Calculated properties

VTi2ZrN4 (space group P2/m) was studied in DFT-PBEsol, where its mean distance from the V site to its 6 nearest neighbours equals 2.141 Å.
Within DFT-PBE, monoclinic VTa3C4 (space group C2/m) is found to have a mean distance from the V site to its 6 nearest neighbours of 2.178 Å.
monoclinic VW2S4Se2 (space group Cm) was studied in PBE+D3(BJ), where its mean distance from the V site to its 6 nearest neighbours equals 2.353 Å.
Within DFT-PBEsol, monoclinic VTa5C6 (space group C2/m) is found to have a mean distance from the V site to its 6 nearest neighbours of 2.172 Å.
monoclinic VScLiS4 (space group P2/m) was studied in DFT-PBEsol, where its mean distance from the V site to its 6 nearest neighbours equals 2.384 Å.
monoclinic PdVPt2Ge2Si2 (space group Pm) was studied in DFT-PBEsol, where its mean distance from the V site to its 6 nearest neighbours equals 2.488 Å.
monoclinic VGaLi2O4 (space group C2/m) was studied in DFT-PBEsol, where its mean distance from the V site to its 6 nearest neighbours equals 2.014 Å.
Within DFT-PBEsol, Zr5VN6 (space group C2/m) is found to have a mean distance from the V site to its 6 nearest neighbours of 2.224 Å.
Within DFT-PBEsol, monoclinic SnV5N6 (space group C2/m) is found to have a mean distance from the V site to its 6 nearest neighbours of 2.101 Å.
Ta3VO10 (space group Pm) was studied in DFT-PBE, where its mean distance from the V site to its 6 nearest neighbours equals 1.950 Å.
Within DFT-PBE, monoclinic IrV2HfO8 (space group C2/m) is found to have a mean distance from the V site to its 6 nearest neighbours of 1.929 Å.